{"compound": "monoclinic PdTi₂S₄", "space_group": "C2/m, #12", "method": "r²SCAN", "abs. cross section per particle volume (small sphere in water, 400–700 nm) [μm²/μm³]": 17, "abs. cross section per particle volume (small sphere in water, 700–1350 nm) [μm²/μm³]": 8.1}
{"compound": "orthorhombic La₃Al₉Ge₂", "space_group": "Immm, #71", "method": "r²SCAN", "abs. cross section per particle volume (small sphere in water, 400–700 nm) [μm²/μm³]": 11, "abs. cross section per particle volume (small sphere in water, 700–1350 nm) [μm²/μm³]": 3.3}
{"compound": "orthorhombic Ni₂PdZn₈", "space_group": "Cmmm, #65", "method": "r²SCAN", "abs. cross section per particle volume (small sphere in water, 400–700 nm) [μm²/μm³]": 20, "abs. cross section per particle volume (small sphere in water, 700–1350 nm) [μm²/μm³]": 3.9}
{"compound": "tetragonal Hf₂Ag", "space_group": "I4/mmm, #139", "method": "r²SCAN", "abs. cross section per particle volume (small sphere in water, 400–700 nm) [μm²/μm³]": 12, "abs. cross section per particle volume (small sphere in water, 700–1350 nm) [μm²/μm³]": 4.7}
{"compound": "Rh2AgB", "space_group": "R3m", "method": "r²SCAN", "abs. cross section per particle volume (small sphere in water, 400–700 nm) [μm²/μm³]": 22, "abs. cross section per particle volume (small sphere in water, 700–1350 nm) [μm²/μm³]": 5.2}
{"compound": "tetragonal ScPt₇Ge₂", "space_group": "I4/mmm, #139", "method": "r²SCAN", "abs. cross section per particle volume (small sphere in water, 400–700 nm) [μm²/μm³]": 11, "abs. cross section per particle volume (small sphere in water, 700–1350 nm) [μm²/μm³]": 4.7}
{"compound": "orthorhombic NiPtSi", "space_group": "Pnma, #62", "method": "r²SCAN", "abs. cross section per particle volume (small sphere in water, 400–700 nm) [μm²/μm³]": 22, "abs. cross section per particle volume (small sphere in water, 700–1350 nm) [μm²/μm³]": 4.7}
{"compound": "V2Co9Pd", "space_group": "P4/mmm", "method": "r²SCAN", "abs. cross section per particle volume (small sphere in water, 400–700 nm) [μm²/μm³]": 9.8, "abs. cross section per particle volume (small sphere in water, 700–1350 nm) [μm²/μm³]": 3.0}
{"compound": "tetragonal LaPd₆Te₂", "space_group": "I4mm, #107", "method": "r²SCAN", "abs. cross section per particle volume (small sphere in water, 400–700 nm) [μm²/μm³]": 18, "abs. cross section per particle volume (small sphere in water, 700–1350 nm) [μm²/μm³]": 6.4}
{"compound": "tetragonal ordered SrMg₂Sn₁.₅Ge₀.₅", "space_group": "P4̄m2, #115", "method": "r²SCAN", "abs. cross section per particle volume (small sphere in water, 400–700 nm) [μm²/μm³]": 9.6, "abs. cross section per particle volume (small sphere in water, 700–1350 nm) [μm²/μm³]": 9.7}
{"compound": "orthorhombic ZrPtGa₂", "space_group": "Cmcm, #63", "method": "r²SCAN", "abs. cross section per particle volume (small sphere in water, 400–700 nm) [μm²/μm³]": 12, "abs. cross section per particle volume (small sphere in water, 700–1350 nm) [μm²/μm³]": 3.9}
{"compound": "monoclinic Y₄Se₃S₂", "space_group": "C2/m, #12", "method": "r²SCAN+rVV10", "abs. cross section per particle volume (small sphere in water, 400–700 nm) [μm²/μm³]": 6.7, "abs. cross section per particle volume (small sphere in water, 700–1350 nm) [μm²/μm³]": 30}
{"compound": "tetragonal Ca₅Cu₂Zn", "space_group": "I4/mcm, #140", "method": "r²SCAN", "abs. cross section per particle volume (small sphere in water, 400–700 nm) [μm²/μm³]": 49, "abs. cross section per particle volume (small sphere in water, 700–1350 nm) [μm²/μm³]": 4.7}
{"compound": "tetragonal Ca₂MgCu₃Ga₄", "space_group": "P4̄m2, #115", "method": "r²SCAN", "abs. cross section per particle volume (small sphere in water, 400–700 nm) [μm²/μm³]": 28, "abs. cross section per particle volume (small sphere in water, 700–1350 nm) [μm²/μm³]": 3.6}
{"compound": "RuCuZn3", "space_group": "Cmcm", "method": "r²SCAN", "abs. cross section per particle volume (small sphere in water, 400–700 nm) [μm²/μm³]": 17, "abs. cross section per particle volume (small sphere in water, 700–1350 nm) [μm²/μm³]": 6.0}
{"compound": "orthorhombic ScAuGe", "space_group": "Pnma, #62", "method": "r²SCAN", "abs. cross section per particle volume (small sphere in water, 400–700 nm) [μm²/μm³]": 11, "abs. cross section per particle volume (small sphere in water, 700–1350 nm) [μm²/μm³]": 2.9}